DFT results

monoclinic InGaZnO4 in No. 10, S(O), Ga and Zn ordered in rows, charge +3, spin 1/2, on the O site with 3 In and 1 Zn at a mean 2.12 Å, about C1 symmetry, nucleus: In with 6 O at 2.14 to 2.23 Å, 4.22 Å from the atom with the most spin by DD-PBE0 on HSE06 geometries (remark: this charge is never the stable one; the isotropic part lacks core polarization) -> isotropic part of the ¹¹⁵In hyperfine interaction 1.95 MHz, axial hyperfine parameter b for indium-115 (with A∥ = a + 2b) 7.76 MHz
bixbyite In2O3, V(In), charge 0, spin 1/2, on the In site with 6 O at a mean 2.19 Å, about C2 symmetry, nucleus: In with 5 O at 2.09 to 2.19 Å, 2.51 Å from the atom with the most spin, mean of 2 alike by DFT-HSE06 (remark: the isotropic part lacks core polarization) -> isotropic part of the ¹¹⁵In hyperfine interaction -29.0 MHz, axial hyperfine parameter b for indium-115 (with A∥ = a + 2b) 0.59 MHz